Computed values

At the DD-PBE0 on r²SCAN+rVV10 geometries level, TiO2 (rutile phase, 8-f.u. supercell, 4 Ti replaced with Ce) (SG P1, 1 SQS cell, unstressed) (remark: not checked against measurements; the rutile cell is partly reconstructed) shows a theoretical band-gap energy of 2.95 eV.
According to RPBE, L12 TiIr3 (Pm-3m) (remark: not checked against measurements) has a spin-summed Fermi surface area of 38.4 Å⁻², an average Fermi velocity of 5.50 ×10⁵ m/s and a density of states at the Fermi level of 0.793 states/(eV atom).
According to RPBE on r²SCAN+rVV10 geometries, one Mo atom on free-standing graphene with a V1 defect (single C vacancy) (remark: not checked against measurements; leaving the opening costs more) has a trans-sheet penetration energy barrier measured from the as-landed position of 4.26 eV.
At the r²SCAN level, cleavage along a (111) plane doped with Bi at Si sites in silicon (Si) (Fd-3m) (1.95 Bi atoms/nm² (1 per 4 primitive surface cells), charge-neutral supercell, cleaved between atomic layers 2.36 Å apart) (remark: on a k-mesh that may miss the band edges) shows a theoretical band gap at a rigid opening of 0.25 Å of 0.00 eV, a theoretical band gap at a rigid opening of 0.45 Å of 0.00 eV, a theoretical band gap at a rigid opening of 0.56 Å of 0.00 eV, a theoretical band gap at a rigid opening of 0.65 Å of 0.00 eV, a theoretical band gap at a rigid opening of 0.9 Å of 0.00 eV and a theoretical band gap at a rigid opening of 1.4 Å of 0.00 eV.
At the r²SCAN+rVV10 level, Sb adatom on free-standing 1H-MoS2 monolayer with a MoS_3 vacancy cut from the upper face, one Mo removed with three of its S neighbours (remark: not checked against measurements; leaving the opening costs more) shows a ΔE‡ for downward passage through the sheet, relative to the landing site on the upper face of 1.13 eV and a penetration barrier from below, relative to the landing site of 1.00 eV.
According to PBEsol on r²SCAN+rVV10 geometries, an isolated slab with 6 metal-atom layers built from bulk ferroelectric Pca21 ZrO2 in the (100) orientation (c as the polar axis, adsorbate-free 1×2 supercell of area 51 Å² containing 2 Gd_Zr and 1 V_O, dopants in the first cation layer from the surface) (remark: not checked against measurements; the doped film is only metastable) has an energy to dissolve cubic bixbyite Gd2O3 in the host and precipitate monoclinic ZrO2 of 0.091 eV per Gd and a vacuum-level offset of the doped film minus that of the undoped film (dopant-side face relative to the opposite face) of -0.75 eV.
At the transition-state theory on HSE06-D3(BJ)//r²SCAN+rVV10 level, the reaction PH3 → PH2* + H* (with the H going to the surface's O, opening one of the surface's Si-O bonds) on dehydrated surface of amorphous SiO2 bearing strained, exposed Si centers and 1.4 free OH groups per square nanometer (1.45 nm² supercell, gas pressure 10 Pa) (remark: r2SCAN+rVV10 missed its lab check on sticking probabilities; one patch of a glass that a learned potential made; the product can fall back, so it assumes a further step that takes 1 s; the slab has a lower form) shows a common logarithm of the net per-site reaction rate in s⁻¹ at 150 °C, competition from other reactions ignored of -3.1, a common logarithm of the net per-site reaction rate in s⁻¹ at 250 °C, competition from other reactions ignored of -2.3, a common logarithm of the net per-site reaction rate in s⁻¹ at 350 °C, competition from other reactions ignored of -2.0 and a common logarithm of the net per-site reaction rate in s⁻¹ at 450 °C, competition from other reactions ignored of -3.0.
According to r²SCAN, fluorine displaced off-center from the ruthenium lattice site in AlRu (Pm-3m) has a relaxation volume V_rel calculated with a supercell of 216 lattice sites of 3.3 Å3, a shortest defect–Al distance of 1.97 Å, a F defect-atom offset from the site center, Δr of 0.96 Å and a QTAIM charge of the F defect atom of -0.95 e.
According to r²SCAN+rVV10 with spin–orbit coupling, interstitial Mo inside the layer in free-standing monolayer 2H-MoTe2 (remark: such values missed their lab check) has a double donor level (2+/+) above Ev of -0.49 eV, a double donor level (2+/+) below Ec of 1.53 eV, a (+2/+1) charge transition level relative to the vacuum level of -5.44 eV, a donor level (+/0) above Ev of 0.15 eV, a donor level (+/0) below Ec of 0.89 eV and a (+1/0) charge transition level relative to the vacuum level of -4.80 eV.
According to r²SCAN+rVV10, H/Ru(0001) with 1.3 H atoms nm⁻² adsorbed on the originally clean surface (0.76 nm² slab cell) has a N_broken (back bonds, per cell) of 0.0.
According to transition-state theory with Eckart tunneling on ωB97M-V//ωB97X-D3(BJ), the vapor-phase conversion of MoO2I2 and CH3 into MoO2I and CH3I by an abstraction mechanism (remark: not checked against measurements; part of the path wasn't followed, so the barrier may be higher) has a common logarithm of the limiting high-pressure reaction probability per collision at 100 °C of -6.9, a common logarithm of the limiting high-pressure reaction probability per collision at 200 °C of -6.2, a common logarithm of the limiting high-pressure reaction probability per collision at 300 °C of -5.7 and a common logarithm of the limiting high-pressure reaction probability per collision at 400 °C of -5.4.
According to harmonic transition-state theory on rev-vdW-DF2, Si2H6* → SiH3SiH2* + H* on Si-terminated C54-TiSi2(111) with preadsorbed N(CH3)2 at 3.7 nm⁻² (slab cell with a surface area of 1.36 nm²) (remark: this method missed its lab check on clean surfaces' barriers; an adsorbed state may be short-lived; it may split as it lands; the layer rearranges into a higher form than its reference, and a lower one may exist; the barrier may be far too high, as the top wasn't joined to the reactant; no saddle, as the path falls straight to the products) has a log10 of the forward rate constant in s⁻¹ at 200 °C of 3.1, a log10 of the forward rate constant in s⁻¹ at 300 °C of 4.3 and a log10 of the forward rate constant in s⁻¹ at 400 °C of 5.1.